tetragonal AlNb5Ta2 (space group I4/mmm, no. 139) by r²SCAN => ħω_p (intraband, unscreened) 4.64 eV, lowest principal unscreened plasma frequency 3.93 eV, energy of the lowest-lying plasmon 20.74 eV, Q_LSP (−ε′/ε″) at 633 nm 0.67, total solar absorptance of an opaque surface 33 %, visible light transmittance of a 10 nm film 25 %
PbV2(P2O7)2 (space group P-1) by r2SCAN+U => elastic stiffness C44 48.0 GPa, elastic stiffness C55 62.5 GPa, elastic stiffness C66 34.5 GPa, elastic stiffness C14 -0.7 GPa, elastic stiffness C15 -21.0 GPa, elastic stiffness C16 11.6 GPa
GeBSe4 (space group I41/a) by r2SCAN+rVV10 => L* (CIELAB colour) 50, color coordinate a* -1, color parameter b* -6, C* 6
rhombohedral UGd6O12 (space group R-3, no. 148) by r²SCAN => ab-plane hole mass 3.8 m_e, hole effective mass along the c axis 16 m_e
hexagonal ordered Ta1.5Nb0.5S3 (space group P6322, no. 182) by r²SCAN => average Bader charge of Ta 1.63 e, average Bader charge of Nb 1.58 e, average Bader charge of S -1.08 e
K2TlAl3F12 (space group R-3m) by r²SCAN => E_hull 34 meV atom⁻¹, crystal binding energy relative to isolated atoms 4.88 eV per atom, theoretical density 3.80 g/cm^3, formation energy with SOC -3.478 eV per atom
TlLuBeS3 (space group Cmcm) by r²SCAN => number of electrons in occupied 6s states per Tl atom 1.9, occupied Tl 6s band center relative to the valence band maximum -4.19 eV, number of electrons in occupied 6p states per Tl atom 0.8, number of electrons in occupied 5d states per Lu atom 1.9, number of electrons in occupied 4f states per Lu atom 14, occupied Lu 4f band center relative to the valence band maximum -4.05 eV
tetragonal SnGa5Mg4 (space group P4/mmm, no. 123) by r²SCAN => Ga 4s contribution to N(E_F) in states per eV per Ga atom 0.10, Ga 4p contribution to N(E_F) in states per eV per Ga atom 0.41, Sn 5s contribution to N(E_F) in states per eV per Sn atom 0.087, Sn 5p contribution to N(E_F) in states per eV per Sn atom 0.33
orthorhombic Zn5Au6Sc (space group Cmmm, no. 65) by r²SCAN => real part of the dielectric function at 633 nm -19, imaginary part of the dielectric constant at a wavelength of 633 nm 22
Zr4SnS8 (space group R-3m) by r²SCAN => Bader volume averaged over Zr sites 12.8 Å3, Bader volume averaged over Sn sites 21.6 Å3, Bader volume averaged over S sites 29.6 Å3
orthorhombic Ti7As2S2 (space group Imm2, no. 44) by r²SCAN => shortest Ti–S distance 2.41 Å, shortest Ti–As distance 2.55 Å
Ca3Zn4Si2 (space group C2/m) by r²SCAN => plasma energy 3.81 eV, rms electron group velocity at E_F 6.25 ×10⁵ m/s, resistivity–mean free path product (ρλ) 22.5 ×10⁻¹⁶ Ω m², minimum plasma frequency 3.08 eV, ω_p,max 4.37 eV, resistivity × MFP along the best axis 16.5 ×10⁻¹⁶ Ω m²
monoclinic C15H11ClO4 (space group P21, no. 4) by r2SCAN+rVV10 shifted to the HSE06 gap => 589 nm refractive index for polarization 18° off the c-axis 1.65, real part of the refractive index at 589 nm with the electric field 12° off the a axis 1.85, n_b(589 nm) 2.08
tetragonal MnScSi (space group P4/nmm, no. 129) by r²SCAN => cell volume per atom 17 Å3/atom
tetragonal PtPd14Mg (space group P4/mmm, no. 123) by r²SCAN => electric field gradient V_zz at Mg -0.24 ×10²¹ V/m², EFG asymmetry parameter η at the Mg site 0.00, absolute value of the nuclear quadrupole coupling constant of magnesium 1.14 MHz, highest-frequency Mg NQR line 0.342 MHz
triclinic strontium pyrovanadate by r²SCAN => modulus of rigidity 25.5 GPa, modulus of elasticity 66.7 GPa, Poisson's ratio ν 0.31, theoretical density 4.04 g/cm^3, bulk modulus under hydrostatic loading 55.9 GPa, universal elastic anisotropy index 1.4